Calculated properties

HSE06 + transition-state theory with r2SCAN prefactors predicts that hydrogen interstitial (H_i) in a-InGaZnO4 quenched at a rate of 270 K/ps (independent structural model 7 with 168 atoms) (remark: a learned potential made the glass; the activation energy is too high, to judge by measurements) has a lg(D / cm² s⁻¹) at 100 °C for q = +1 of -17.0, a lg(D / cm² s⁻¹) at 200 °C for q = +1 of -13.6, a lg(D / cm² s⁻¹) at 300 °C for q = +1 of -11.4 and a lg(D / cm² s⁻¹) at 400 °C for q = +1 of -9.9.